First-principles data

BaLaPd2P2 (P-3m1) was studied in r2SCAN meta-GGA, where its resistivity ρ at 300 K equals 24.3 μΩ·cm.

NbTiZnIn (P4mm) (fixed HfTiZnIn cell) was studied in r2SCAN meta-GGA, where its resistivity ρ at 300 K equals 29.3 μΩ·cm.

ordered Ta0.5Nb0.5Au (P4/mmm) (fixed TaNbPd2 cell) was studied in r2SCAN meta-GGA, where its resistivity ρ at 300 K equals 12.0 μΩ·cm.

YScB4 (Pmmm) (1/1 superlattice) was studied in r2SCAN meta-GGA, where its resistivity ρ at 300 K equals 14.2 μΩ·cm.

Sc2RhPd (Fm-3m) was studied in DFT (PBEsol), where its resistivity ρ at 300 K equals 7.7 μΩ·cm.

Au3Cu (P4/mmm) was studied in r2SCAN meta-GGA, where its resistivity ρ at 300 K equals 3.3 μΩ·cm. Measurements on Au3Cu (disordered fcc (A1), Fm-3m) find a resistivity of 2.3 μΩ cm (298 K, phonon part only, residual resistivity subtracted).

Within r2SCAN meta-GGA, TiNb2 (Fd-3m) (on the lattice of TiW2) (remark: doubtful) is found to have a resistivity ρ at 300 K of 75.0 μΩ·cm.

Within r2SCAN meta-GGA, Nb3W5 (Pmm2) is found to have a resistivity ρ at 300 K of 47.3 μΩ·cm.

MoPt (P4/mmm) was studied in DFT (PBEsol), where its resistivity ρ at 300 K equals 23.3 μΩ·cm.

SrZnAg (P-6m2) was studied in DFT (PBEsol), where its resistivity ρ at 300 K equals 14.5 μΩ·cm.

Within DFT (PBEsol), PtAl7 (P2/m) is found to have a resistivity ρ at 300 K of 10.7 μΩ·cm.

HfTaCSb (P-6m2) was studied in r2SCAN meta-GGA, where its resistivity ρ at 300 K equals 24.2 μΩ·cm.

Ti5Re3 (P4/mmm) was studied in DFT (PBEsol), where its resistivity ρ at 300 K equals 44.1 μΩ·cm.

Within r2SCAN meta-GGA, Nb2Al3 (P4/m) (fixed Zr2Al3 cell) is found to have a resistivity ρ at 300 K of 49.8 μΩ·cm.

Within r2SCAN meta-GGA, TiInSi (Cmcm) is found to have a resistivity ρ at 300 K of 24.4 μΩ·cm.

CaY2Cu (P4/mmm) was studied in r2SCAN meta-GGA, where its resistivity ρ at 300 K equals 49.7 μΩ·cm.